Simulation summary

PBEsol run on trigonal La3Al3Ga2SnO14 (space group P321) finished: excess enthalpy over a mechanical mixture of P321 La3Ga5SnO14 and P321 La3Al5SnO14 = 3.700 meV atom⁻¹
HSE06 run on trigonal La3AlGa4SnO14 (space group P3) finished: excess enthalpy over a mechanical mixture of P321 La3Ga5SnO14 and P321 La3Al5SnO14 = -1.382 meV atom⁻¹